r²SCAN+D3(BJ) gives InGaAlAs3 (indium gallium aluminum arsenide) (P3m1) (-3% uniaxial strain along [0001]) an average volume per atom of 23.9 Å³ per atom.
r²SCAN+D3(BJ) gives Y4VP2Se (P2/m) a net spin moment of 0.52 Bohr magnetons per atom.